Simulation summary

Ta₄Nb₄Mo (space group I4/mmm, tetragonal); r2SCAN meta-GGA; unit-cell parameter a: 9.875 Å; c lattice constant: 3.269 Å; mass density: 12.41 g/cm^3; ⟨dNN⟩: 2.805 Å; shortest nearest-neighbor distance: 2.789 Å